{"formula": "ordered NaBr0.5Cl0.5", "sg": "P4/mmm, no. 123", "xc": "PBE", "density [g/cm³]": 2.656, "mean distance to the nearest neighbour [Å]": 2.930, "mean distance from Cl to its 6 nearest neighbours [Å]": 2.933, "mean distance from Br to its 6 nearest neighbours [Å]": 2.933}
{"formula": "ordered LiZnSb0.5P0.5", "sg": "P-4m2, no. 115", "xc": "PBEsol", "density [g/cm³]": 4.583, "mean distance to the nearest neighbour [Å]": 2.543, "mean distance from P to its 8 nearest neighbours [Å]": 2.521, "mean distance from Sb to its 8 nearest neighbours [Å]": 2.676}
{"formula": "IrRhPt2O8", "sg": "Immm", "xc": "PBE", "density [g/cm³]": 10.19, "mean distance to the nearest neighbour [Å]": 1.989, "lattice constant a [Å]": 6.365, "lattice constant b [Å]": 6.435, "lattice constant c [Å]": 6.473, "mean distance from Rh to its 6 nearest neighbours [Å]": 2.007}
{"formula": "chalcopyrite BeSnP2", "xc": "PBE", "density [g/cm³]": 3.913, "mean distance to the nearest neighbour [Å]": 2.283, "lattice constant a [Å]": 5.429, "lattice constant c [Å]": 10.92, "mean distance from Be to its 4 nearest neighbours [Å]": 2.197}
{"formula": "TiGe3O8", "sg": "P3m1, no. 156", "xc": "PBEsol", "density [g/cm³]": 2.509, "mean distance to the nearest neighbour [Å]": 1.731, "lattice constant a [Å]": 5.678, "lattice constant c [Å]": 9.333, "mean distance from Ti to its 4 nearest neighbours [Å]": 1.787, "mean distance from Ge to its 4 nearest neighbours [Å]": 1.728}
{"formula": "AlIn2Ga3N6", "sg": "C2/m, no. 12", "xc": "PBE", "density [g/cm³]": 7.123, "mean distance to the nearest neighbour [Å]": 2.118, "lattice constant a [Å]": 5.387, "lattice constant b [Å]": 9.406, "lattice constant c [Å]": 5.355, "β of the conventional cell [°]": 109.1}
{"formula": "ordered In0.25Al0.625Ga0.125As", "sg": "Imm2, no. 44", "xc": "r2SCAN", "density [g/cm³]": 4.440, "mean distance to the nearest neighbour [Å]": 2.475, "lattice constant a [Å]": 8.173, "lattice constant b [Å]": 8.183, "lattice constant c [Å]": 11.56, "mean distance from Ga to its 4 nearest neighbours [Å]": 2.493}
{"formula": "ordered Mg0.5Cd0.5GeO3", "sg": "R3, no. 146", "xc": "PBEsol", "density [g/cm³]": 5.951, "mean distance to the nearest neighbour [Å]": 1.932, "lattice constant a [Å]": 5.059, "lattice constant c [Å]": 14.28, "mean distance from Ge to its 6 nearest neighbours [Å]": 1.920}
{"formula": "BeZnGe2As2P2", "sg": "C2, no. 5", "xc": "PBEsol", "density [g/cm³]": 4.533, "mean distance to the nearest neighbour [Å]": 2.265, "lattice constant a [Å]": 7.633, "lattice constant b [Å]": 10.82, "lattice constant c [Å]": 5.390, "β of the conventional cell [°]": 134.8}
{"formula": "In2Ga2As3P", "sg": "Fmm2", "xc": "PBEsol", "density [g/cm³]": 5.266, "mean distance to the nearest neighbour [Å]": 2.459, "lattice constant a [Å]": 8.195, "lattice constant b [Å]": 8.222, "lattice constant c [Å]": 11.70, "mean distance from As to its 4 nearest neighbours [Å]": 2.541}
{"formula": "Cs2PbSnCl6", "sg": "P4/mmm, no. 123", "xc": "PBEsol", "density [g/cm³]": 3.885, "mean distance to the nearest neighbour [Å]": 2.994, "lattice constant a [Å]": 7.856, "lattice constant c [Å]": 5.570, "mean distance from Cl to its 2 nearest neighbours [Å]": 2.780}
{"formula": "Zr2TaTiSi8", "sg": "Cm", "xc": "PBE", "density [g/cm³]": 5.591, "mean distance to the nearest neighbour [Å]": 2.546, "lattice constant a [Å]": 7.249, "lattice constant b [Å]": 7.301, "lattice constant c [Å]": 7.365, "β of the conventional cell [°]": 104.2}
{"formula": "NaLi4ReO6", "sg": "C2, no. 5", "xc": "PBEsol", "density [g/cm³]": 4.936, "mean distance to the nearest neighbour [Å]": 1.975, "lattice constant a [Å]": 5.091, "lattice constant b [Å]": 8.989, "lattice constant c [Å]": 5.207, "β of the conventional cell [°]": 109.9}
{"formula": "ordered Hf0.5Ti0.5O2", "sg": "Pmc2_1, no. 26", "experiment": "Hf0.5Ti0.5O2 (Pbcn): density 7.21 g/cm³", "xc": "PBEsol", "density [g/cm³]": 4.395, "mean distance to the nearest neighbour [Å]": 1.891, "lattice constant a [Å]": 3.850, "lattice constant b [Å]": 9.294, "lattice constant c [Å]": 6.132, "mean distance from Hf to its 5 nearest neighbours [Å]": 2.003}
{"formula": "Ti2SiO6", "sg": "C2", "xc": "PBE", "density [g/cm³]": 2.267, "mean distance to the nearest neighbour [Å]": 1.715, "lattice constant a [Å]": 9.397, "lattice constant b [Å]": 5.641, "lattice constant c [Å]": 6.075, "β of the conventional cell [°]": 90.40}
{"formula": "KTaO3", "sg": "C2/m, no. 12", "experiment": "KTaO3 (cubic perovskite, Pm-3m): density 7.022 g/cm³ (calculated from crystal structure)", "xc": "PBEsol", "density [g/cm³]": 5.666, "mean distance to the nearest neighbour [Å]": 2.060, "lattice constant a [Å]": 9.589, "lattice constant b [Å]": 8.451, "lattice constant c [Å]": 7.784, "β of the conventional cell [°]": 94.96}
{"formula": "Fe2Pt8CoNi5", "sg": "I-42m, no. 121", "xc": "PBE", "density [g/cm³]": 15.49, "mean distance to the nearest neighbour [Å]": 2.604, "lattice constant a [Å]": 5.344, "lattice constant c [Å]": 15.20, "mean distance from Ni to its 12 nearest neighbours [Å]": 2.665, "mean distance from Co to its 12 nearest neighbours [Å]": 2.616}
{"formula": "W3Pd2GeSi3", "sg": "Fmm2", "xc": "PBE", "density [g/cm³]": 11.28, "mean distance to the nearest neighbour [Å]": 2.588, "lattice constant a [Å]": 4.511, "lattice constant b [Å]": 14.67, "lattice constant c [Å]": 8.198, "mean distance from Ge to its 10 nearest neighbours [Å]": 2.661}
{"formula": "In6Te2SeS3", "sg": "Cm", "xc": "PBE+D3(BJ)", "density [g/cm³]": 5.206, "mean distance to the nearest neighbour [Å]": 2.637, "lattice constant a [Å]": 7.034, "lattice constant b [Å]": 12.18, "lattice constant c [Å]": 8.651, "β of the conventional cell [°]": 105.6}
{"formula": "ordered HfMo0.5W0.5O5", "sg": "Cm, no. 8", "xc": "PBE", "density [g/cm³]": 6.756, "mean distance to the nearest neighbour [Å]": 1.895, "lattice constant a [Å]": 7.881, "lattice constant b [Å]": 7.621, "lattice constant c [Å]": 6.611, "β of the conventional cell [°]": 99.42}
{"formula": "La3Au4Sn4", "sg": "Immm, no. 71", "xc": "PBEsol", "density [g/cm³]": 10.47, "mean distance to the nearest neighbour [Å]": 2.896, "lattice constant a [Å]": 4.688, "lattice constant b [Å]": 7.263, "lattice constant c [Å]": 15.65, "mean distance from Au to its 5 nearest neighbours [Å]": 2.827}
{"formula": "Mg3TeSe2", "sg": "Cmc2_1, no. 36", "xc": "PBEsol", "density [g/cm³]": 3.499, "mean distance to the nearest neighbour [Å]": 2.608, "lattice constant a [Å]": 13.01, "lattice constant b [Å]": 7.492, "lattice constant c [Å]": 6.979, "mean distance from Te to its 4 nearest neighbours [Å]": 2.783}
{"formula": "BaSrZrTiO6", "sg": "F-43m", "xc": "PBEsol", "density [g/cm³]": 5.773, "mean distance to the nearest neighbour [Å]": 2.155, "lattice constant a [Å]": 8.089, "mean distance from Ti to its 6 nearest neighbours [Å]": 1.964, "mean distance from Zr to its 6 nearest neighbours [Å]": 2.081}
{"formula": "CaZn5B2N6", "sg": "I4/mmm, no. 139", "xc": "PBE", "density [g/cm³]": 4.867, "mean distance to the nearest neighbour [Å]": 1.759, "lattice constant a [Å]": 4.541, "lattice constant c [Å]": 15.64, "mean distance from Ca to its nearest neighbour [Å]": 2.271, "mean distance from Zn to its nearest neighbour [Å]": 2.047}